Fe2Co3 (space group R-3m), (0001) surface, 10.1 Å film | EAM (force field) (remark: not the ground state) | γ_surf 1.32 J/m^2
ScBiS₃ (100) (space group P2₁/m, #11), 18.3 Å thick film | HSE06 | γ_surf 0.59 J/m^2
La₂Fe₂Al₂C (010) (space group C2/m, #12), 6.3 Å thick film | PBEsol | γ_surf 1.74 J/m^2
BaVS₃ (barium vanadium sulfide) (space group C222₁, #20), (110) face, 22.9 Å thick film | r2SCAN+D3(BJ) (remark: doubtful: it includes the strain energy of another functional's geometry) | γ_surf 0.39 J/m^2
AuAgCuIn₃ (110) (space group C2/m, #12), 4.7 Å thick film | vdW-DF-cx (remark: doubtful: it includes the strain energy of another functional's geometry) | γ_surf 0.92 J/m^2
trirutile-type nickel tantalate (001), 18.0 Å thick film | HSEsol (remark: doubtful: it includes the strain energy of another functional's geometry) | γ_surf 2.62 J/m^2
Ta₆Co₇ (101̄1) (space group R3̄m, #166), 8.2 Å thick film | PBEsol | γ_surf 3.37 J/m^2
Co2Pt2Ni3 (space group C2/m), (100) surface, 12.0 Å film | EAM (force field) | γ_surf 2.50 J/m^2
Sc₂N (112̄0) (space group P6₃mc, #186), 6.4 Å thick film | PBEsol (remark: doubtful: the cells may differ in a second way, such as a distortion that only some of them made, so their differences needn't come from the stated change) | γ_surf 1.75 J/m^2
ZrMnPt₂ (100) (space group I4̄m2, #119), 5.9 Å thick film | vdW-DF-C09 (remark: doubtful: it includes the strain energy of another functional's geometry) | γ_surf 2.69 J/m^2
Y₈Ti (100) (space group I4/mmm, #139), 10.4 Å thick film | r2SCAN+D3(BJ)-ATM+SOC (remark: doubtful: it includes the strain energy of another functional's geometry) | γ_surf 1.22 J/m^2
NiAl (nickel monoaluminide) (space group P3m1, #156), (112̄0) face, 6.8 Å thick film | PBEsol | γ_surf 1.56 J/m^2
Ta₅Cu₄Ge₄ (101) (space group I4/m, #87), 3.4 Å thick film | PET-OMat-S (machine-learned potential) | γ_surf 1.95 J/m^2
PdAu₃Sn₆ (112̄0) (space group P3m1, #156), 9.0 Å thick film | PET-OMat-S (machine-learned potential) | γ_surf 0.48 J/m^2
Sc₄RhGa₃ (110) (space group P4/mmm, #123), 9.3 Å thick film | HSE06 (remark: doubtful: it includes the strain energy of another functional's geometry) | γ_surf 1.34 J/m^2
Mn₄GaAl₅ (100) (space group C2/m, #12), 11.8 Å thick film | WC (remark: doubtful: it includes the strain energy of another functional's geometry) | γ_surf 2.12 J/m^2